Compound & Space group & Method & Mean plasma frequency [eV] \\
\hline
Nd2LiTe8Se2 & P-4m2, no. 115 & r²SCAN, from the Fermi surface & 7.04 \\
Cu2Te & P6_3/mmc, no. 194 & r²SCAN, from the Fermi surface & 4.52 \\
CsSr2LaNi8P8 & P4mm & r²SCAN, from the Fermi surface & 4.05 \\
TaZrC2 & R-3m, no. 166 & r²SCAN, from the Fermi surface & 6.24 \\
MnReB2 & Amm2, no. 38 & r²SCAN, from the Fermi surface & 3.90 \\
Sc2AsTe & P6_3/mmc, no. 194 & r²SCAN+rVV10, from the Fermi surface & 3.29 \\
W3NaTe3 & P6_3/m, no. 176 & r²SCAN+rVV10, from the Fermi surface & 1.73 \\
Zr4Hf2RbAs3Te6 & C2/m, no. 12 & r²SCAN, from the Fermi surface & 3.03 \\
SnPbSbO6 & P312, no. 149 & r²SCAN, from the Fermi surface & 2.65 \\
ordered CuIn1.5Al0.5 & P-4m2, no. 115 & r²SCAN, from the Fermi surface & 7.87 \\
PdBa4 & I4/mmm, no. 139 & r²SCAN+rVV10, from the Fermi surface & 2.02 \\
TaTiSr2O6 & Fm-3m, no. 225 & r²SCAN, from the Fermi surface & 3.54 \\
Ti3Ni20B6 & Fm-3m & r²SCAN, from the Fermi surface & 2.45 \\
AuGe & Pmma, no. 51 & r²SCAN, from the Fermi surface & 3.50 \\
Ba2BiZnO6 & Fm-3m & r²SCAN, from the Fermi surface & 2.33 \\
AcMgSb2 & Pbcm & r²SCAN, from the Fermi surface & 2.95 \\
TlSb2O6 & P-31m, no. 162 & r²SCAN+rVV10, from the Fermi surface & 2.60 \\
NbTa2B2 & Cmmm, no. 65 & r²SCAN, from the Fermi surface & 4.61 \\
WNb3Te6Se2 & Imm2, no. 44 & r²SCAN, from the Fermi surface & 2.19 \\
BiLa2Te3 & P-4m2, no. 115 & r²SCAN+rVV10, from the Fermi surface & 4.71 \\
Ru3NbTa2 & Pmma, no. 51 & r²SCAN, from the Fermi surface & 4.30 \\
Cu5Te4 & P4mm & r²SCAN, from the Fermi surface & 3.95 \\
cubic Laves phase Ni2Y & - & r²SCAN, from the Fermi surface & 2.97 \\
Al5Si3 & Pmma & r²SCAN, from the Fermi surface & 5.90 \\